First-principles data

bare Ru(0001), reaction Ru(dmbd)(CO)3 → C9H9O3Ru* + H* (by C-H scission; Ru(dmbd)(CO)3 = tricarbonyl(2,3-dimethylbutadiene)ruthenium), 1.01 nm² cell, gas at 10 Pa
functional: transition-state theory on rev-vdW-DF2//r2SCAN+rVV10
remark: this method missed its lab check on sticking probabilities; with estimated vibrations
lg(k/s⁻¹) for the reaction starting from the adsorbed state, 250 °C: 10.9

OH-terminated amorphous Al2O3 (7.2 OH nm⁻²), reaction Mo(MeCp)(CO)2(NO) → Mo(MeCp)(CO)(NO)* + CO (Mo(MeCp)(CO)2(NO) = dicarbonyl(methylcyclopentadienyl)(nitrosyl)molybdenum) at a full inhibitor layer of acetylacetone (enol) (bound by Hacac + OH* → C5H7O2* + H2O; 3.6 per nm²), less one molecule per cell,, 1.11 nm² cell, gas at 10 Pa
functional: transition-state theory on HSE06-D3(BJ)//r2SCAN+rVV10
remark: not checked against measurements; one patch of a glass that a learned potential made; the slab has a lower form; with estimated vibrations
lg(k/s⁻¹) for the reaction starting from the adsorbed state, 250 °C: -10.4

amorphous HfO2 with 6.7 OH per nm², reaction O-H* + HfCp2Me2 → O-Hf(C5H5)Me2* + CpH (HfCp2Me2 = bis(cyclopentadienyl)dimethylhafnium) at a full inhibitor layer of acetylacetone (enol) (bound by Hacac + OH* → C5H7O2* + H2O; 3.3 per nm²), 1.19 nm² cell, gas at 10 Pa
functional: transition-state theory on rev-vdW-DF2//r2SCAN+rVV10
remark: not checked against measurements; from a constrained structure, not a true saddle; one patch of a glass that a learned potential made; with estimated vibrations
lg(k/s⁻¹) for the reaction starting from the adsorbed state, 250 °C: -29.8

β-Si3N4(0001) with 6.0 OH and 6.0 NH per nm², reaction MoO2Br2 → MoO2Br2(HO)* (in which the surface's Si-O bond parts, with what it took from the surface in brackets), 1.50 nm² cell, gas at 10 Pa
functional: transition-state theory on rev-vdW-DF2//r2SCAN+rVV10
remark: this method missed its lab check on sticking probabilities; the slab has a lower form; with estimated vibrations
lg(k/s⁻¹) for the reaction starting from the adsorbed state, 250 °C: -0.5

amorphous SiO2 with 4.1 OH per nm², reaction O-H* + AlMe2(OiPr) → O-AlMe(OiPr)* + CH4 (AlMe2(OiPr) = isopropoxodimethylaluminium) at a full inhibitor layer of bis(dimethylamino)dimethylsilane (bound by SiMe2(NMe2)2 + H* → SiC4H12N* + C2H7N; 2.1 per nm²), less one molecule per cell,, 1.45 nm² cell, gas at 10 Pa
functional: transition-state theory on rev-vdW-DF2//r2SCAN+rVV10
remark: not checked against measurements; one patch of a glass that a learned potential made; the reference layer relaxed to a lower form; the slab has a lower form; with estimated vibrations
lg(k/s⁻¹) for the reaction starting from the adsorbed state, 250 °C: 0.3

clean TiN(100) surface, reaction Ru(tmm)(CO)3 → Ru(tmm)(CO)2* + CO* (Ru(tmm)(CO)3 = tricarbonyl(trimethylenemethane)ruthenium) at a full inhibitor layer of butanethiol (bound by BuSH → C4H9S* + ½ H2; 5.6 per nm²), 1.78 nm² cell, gas at 10 Pa
functional: transition-state theory on rev-vdW-DF2//r2SCAN+rVV10
remark: not checked against measurements; from a constrained structure, not a true saddle; its electronic state is in doubt; the inhibitors move aside, over an unknown barrier; the reference layer relaxed to a lower form; with estimated vibrations
lg(k/s⁻¹) for the reaction starting from the adsorbed state, 250 °C: -45.8

bare W(110), reaction Mo(NMe2)4 → Mo(NMe2)3* + NMe2* (Mo(NMe2)4 = tetrakis(dimethylamido)molybdenum) at a full inhibitor layer of butanethiol (bound by BuSH → C4H9* + S* + ½ H2; 2.7 per nm²), less one molecule per cell,, 1.48 nm² cell, gas at 10 Pa
functional: transition-state theory on rev-vdW-DF2//r2SCAN+rVV10
remark: not checked against measurements; from a constrained structure, not a true saddle; its electronic state is in doubt; the inhibitors move aside, over an unknown barrier; the top may be a constrained point on the way into the layer; with estimated vibrations
lg(k/s⁻¹) for the reaction starting from the adsorbed state, 250 °C: -3.9

bare copper(111), reaction Ta(NMe2)5 → Ta(NMe2)4* + NMe2* (Ta(NMe2)5 = pentakis(dimethylamido)tantalum) at a full inhibitor layer of acetic acid (bound by AcOH → C2H3O2* + ½ H2; 6.7 per nm²), 1.48 nm² cell, gas at 10 Pa
functional: transition-state theory on rev-vdW-DF2//r2SCAN+rVV10
remark: not checked against measurements; a surface atom is drawn up, over an unknown barrier; from a constrained structure, not a true saddle; the inhibitors move aside, over an unknown barrier; with estimated vibrations
lg(k/s⁻¹) for the reaction starting from the adsorbed state, 250 °C: -6.8

OH-terminated amorphous TiO2 (4.1 OH nm⁻²), reaction Hf(MeCp)2Me2 → Hf(MeCp)2Me* + Me* (Hf(MeCp)2Me2 = dimethylbis(methylcyclopentadienyl)hafnium), 1.46 nm² cell, gas at 10 Pa
functional: transition-state theory on optB88-vdW//r2SCAN+rVV10
remark: r2SCAN+rVV10 missed its lab check on sticking probabilities; a lower path may exist; one patch of a glass that a learned potential made; the saddle may be that of another motion; with estimated vibrations
lg(k/s⁻¹) for the reaction starting from the adsorbed state, 250 °C: 4.8

Si(100)-(2×1), with one Cl on each dimer atom, reaction SiH3Me → SiH2Me* + H* (opening one of the surface's Si-Si bonds; SiH3Me = methylsilane), 1.18 nm² cell, gas at 10 Pa
functional: transition-state theory on optB88-vdW//r2SCAN+rVV10
remark: r2SCAN+rVV10 missed its lab check on sticking probabilities; a higher saddle may lie on the way; with estimated vibrations
lg(k/s⁻¹) for the reaction starting from the adsorbed state, 250 °C: -9.6

Cu2O(100) with 5.6×10¹⁴ cm⁻² bridging OH (copper native oxide model), reaction MoOF4 → MoOF3* + F*, 1.43 nm² cell, gas at 10 Pa
functional: transition-state theory on rev-vdW-DF2//r2SCAN+rVV10
remark: this method missed its lab check on sticking probabilities; a lower path may exist; an electron probably moves on adsorption; with estimated vibrations
lg(k/s⁻¹) for the reaction starting from the adsorbed state, 250 °C: 2.2